{"formula": "YCu2GeSi", "sg": "I4mm, #107", "xc": "AM05", "density of states within about 0.2 eV of the Fermi level [states/eV per atom]": 0.229, "shear modulus (Hill average) [GPa]": 71.53, "Young's modulus (Hill average) [GPa]": 180.2, "elastic constant C11 [GPa]": 215.9, "elastic constant C12 [GPa]": 57.61, "elastic constant C13 [GPa]": 92.26}
{"formula": "Cd2PtAg", "sg": "Pmmm, #47", "case": "constrained to the Mg2PtAg lattice", "xc": "LDA (VWN)", "density of states within about 0.2 eV of the Fermi level [states/eV per atom]": 0.308, "mean Fermi velocity [10⁵ m/s]": 9.562}
{"formula": "MgLa2Ga3", "sg": "P4/mmm", "xc": "r2SCAN", "density of states within about 0.2 eV of the Fermi level [states/eV per atom]": 0.562, "shear modulus (Hill average) [GPa]": 27.27, "Young's modulus (Hill average) [GPa]": 70.40, "elastic constant C11 [GPa]": 66.70, "elastic constant C12 [GPa]": 49.20, "elastic constant C13 [GPa]": 42.03}
{"formula": "Li3MoSe3F3", "sg": "R3", "xc": "LDA", "density of states within about 0.2 eV of the Fermi level [states/eV per atom]": 0.044}
{"formula": "L12 VIr3", "xc": "HSE06", "density of states within about 0.2 eV of the Fermi level [states/eV per atom]": 0.331, "mean Fermi velocity [10⁵ m/s]": 6.841}
{"formula": "ScPd2Cu", "sg": "P4/mmm", "xc": "BEEF-vdW", "density of states within about 0.2 eV of the Fermi level [states/eV per atom]": 0.436, "mean Fermi velocity [10⁵ m/s]": 2.405, "Drude plasma energy (mean over directions) [eV]": 2.633, "Drude plasma energy (in the basal plane) [eV]": 2.604, "Drude plasma energy (along c) [eV]": 2.691, "resistivity times mean free path, ρλ (mean over directions) [10⁻¹⁶ Ω m²]": 28.57}
{"formula": "AuAg4", "sg": "I4/m, #87", "case": "under an applied pressure of 2.5 GPa", "xc": "HSE06", "density of states within about 0.2 eV of the Fermi level [states/eV per atom]": 0.210}
{"formula": "TiMoNi", "sg": "Fmmm", "xc": "WC", "density of states within about 0.2 eV of the Fermi level [states/eV per atom]": 1.083}
{"formula": "CsCl-type cobalt monosilicide", "case": "-0.75% equibiaxial strain in (001)", "xc": "LDA", "density of states within about 0.2 eV of the Fermi level [states/eV per atom]": 0.997, "mean Fermi velocity [10⁵ m/s]": 2.587, "spin polarisation near the Fermi level [%]": -31.99, "largest spin moment on one atom [μB]": 0.253}
{"formula": "3R-niobium disulfide", "sg": "R3m, #160", "case": "[11-20]–[1-100] shear strain: +2.25%", "xc": "r²SCAN+D3(BJ)-ATM+SOC", "density of states within about 0.2 eV of the Fermi level [states/eV per atom]": 0.907, "mean Fermi velocity [10⁵ m/s]": 2.193, "energy relative to the unstrained cell [meV/atom]": 1.818, "shear stress [GPa]": 1.310}
{"formula": "SrPt5", "sg": "P6/mmm, #191", "case": "-1.2% equibiaxial strain in (10-10)", "xc": "LAK", "density of states within about 0.2 eV of the Fermi level [states/eV per atom]": 0.538}
{"formula": "CaScPt2Al", "sg": "I-4m2, #119", "xc": "r²SCAN+SOC", "density of states within about 0.2 eV of the Fermi level [states/eV per atom]": 0.481}
{"formula": "MoRu3", "sg": "I4/mmm", "xc": "r²SCAN+SOC", "density of states within about 0.2 eV of the Fermi level [states/eV per atom]": 0.854, "mean Fermi velocity [10⁵ m/s]": 5.129}
{"formula": "SnGe", "sg": "P3m1, #156", "xc": "LAK", "density of states within about 0.2 eV of the Fermi level [states/eV per atom]": 0.115}
{"formula": "Er3InO", "sg": "Pm-3m", "xc": "HSE06", "density of states within about 0.2 eV of the Fermi level [states/eV per atom]": 0.575, "spin polarisation near the Fermi level [%]": 21.49, "largest spin moment on one atom [μB]": 3.037}
{"formula": "HfIrCu", "sg": "Cmcm, #63", "case": "-1.5% equibiaxial strain in (010)", "xc": "PBEsol", "density of states within about 0.2 eV of the Fermi level [states/eV per atom]": 0.530, "energy relative to the unstrained cell [meV/atom]": 6.718, "mean in-plane stress, positive in tension [GPa]": -4.706}
{"formula": "Ga2NAs", "sg": "R3m, #160", "case": "under an applied pressure of 12 GPa", "xc": "SCAN", "density of states within about 0.2 eV of the Fermi level [states/eV per atom]": 0.104}
{"formula": "LaZr2Ir2", "sg": "I4/mmm, #139", "case": "constrained to the LaTa2Ir2 lattice", "xc": "HSE06", "density of states within about 0.2 eV of the Fermi level [states/eV per atom]": 0.562}
{"formula": "KAgPCl6", "sg": "C2, #5", "xc": "r²SCAN+SOC", "density of states within about 0.2 eV of the Fermi level [states/eV per atom]": 0.338}
{"formula": "Ti2CuAg3", "sg": "P-6m2", "case": "+1.5% biaxial strain in the (11-20) plane", "xc": "LDA (VWN)", "density of states within about 0.2 eV of the Fermi level [states/eV per atom]": 0.792}
{"formula": "MgScZr2", "sg": "Pmm2, #25", "xc": "LDA", "density of states within about 0.2 eV of the Fermi level [states/eV per atom]": 1.034, "mean Fermi velocity [10⁵ m/s]": 2.262}
{"formula": "C49 zirconium disilicide", "case": "-2% equibiaxial strain in (001)", "xc": "OFR2", "density of states within about 0.2 eV of the Fermi level [states/eV per atom]": 0.202, "energy relative to the unstrained cell [meV/atom]": 10.81, "mean in-plane stress, positive in tension [GPa]": -5.406}
{"formula": "Mg3AgZn2", "sg": "P4/mmm, #123", "xc": "WC", "density of states within about 0.2 eV of the Fermi level [states/eV per atom]": 0.292, "Drude plasma energy (mean over directions) [eV]": 7.704, "Drude plasma energy (in the basal plane) [eV]": 7.915, "Drude plasma energy (along c) [eV]": 7.262, "resistivity times mean free path, ρλ (mean over directions) [10⁻¹⁶ Ω m²]": 10.23, "resistivity times mean free path, ρλ (in the basal plane) [10⁻¹⁶ Ω m²]": 9.793}
{"formula": "ZrWTi2", "sg": "Fm-3m, #225", "xc": "PBEsol", "density of states within about 0.2 eV of the Fermi level [states/eV per atom]": 1.832, "mean Fermi velocity [10⁵ m/s]": 3.675, "Drude plasma energy (mean over directions) [eV]": 6.820, "resistivity times mean free path, ρλ (mean over directions) [10⁻¹⁶ Ω m²]": 4.556}
{"formula": "Ta2WCN2", "sg": "Pm, #6", "case": "constrained to the Ta2NbCN2 lattice", "xc": "PBEsol", "density of states within about 0.2 eV of the Fermi level [states/eV per atom]": 0.153, "Drude plasma energy (mean over directions) [eV]": 3.232, "resistivity times mean free path, ρλ (mean over directions) [10⁻¹⁶ Ω m²]": 29.59}
{"formula": "Mg3Pt3Ge", "sg": "R-3m, #166", "case": "constrained to the Mg3Rh3Ge lattice", "xc": "LDA (VWN)", "density of states within about 0.2 eV of the Fermi level [states/eV per atom]": 0.388}
{"formula": "In4S3SeTe2", "sg": "R3m, #160", "case": "constrained to the Sb4S3SeTe2 lattice", "xc": "LDA", "density of states within about 0.2 eV of the Fermi level [states/eV per atom]": 0.185}
{"formula": "ZnInSn", "sg": "P4/nmm", "xc": "HSE06", "remark": "doubtful: it relaxed to a cell whose proportions differ from the given one's by over 8%", "density of states within about 0.2 eV of the Fermi level [states/eV per atom]": 0.358}
{"formula": "Ga4N3As", "sg": "P3m1", "xc": "LDA", "density of states within about 0.2 eV of the Fermi level [states/eV per atom]": 0.115}
{"formula": "AgMnO2", "sg": "C2/m, #12", "case": "+2% equibiaxial strain in (100)", "xc": "r2SCAN", "remark": "not the ground state", "density of states within about 0.2 eV of the Fermi level [states/eV per atom]": 0.032, "spin polarisation near the Fermi level [%]": 99.97, "largest spin moment on one atom [μB]": 3.506, "energy relative to the unstrained cell [meV/atom]": 6.278, "mean in-plane stress, positive in tension [GPa]": 4.061}
{"formula": "CoNi3Pt2", "sg": "P3m1, #156", "xc": "r2SCAN", "density of states within about 0.2 eV of the Fermi level [states/eV per atom]": 0.939, "spin polarisation near the Fermi level [%]": -64.54, "largest spin moment on one atom [μB]": 2.046}
{"formula": "Tl3H2F", "sg": "I4/mmm, #139", "case": "constrained to the K3H2F lattice", "xc": "PBEsol", "density of states within about 0.2 eV of the Fermi level [states/eV per atom]": 0.118}